At the DFT-PBE level, iron tantalum sulfide (FeTaS4) (Cmmm) shows a D(E) averaged from about 0.4 eV below to about 0.4 eV above EF of 0.636 states/eV per atom and a maximum atom-resolved spin moment of 1.310 μB.
According to DFT-PBEsol, scandium gallium nitride (Sc2GaN3) (P3m1) (P3m1-ordered, unlike-pair fraction 17%) has a volume of 13.1 Å³ per atom.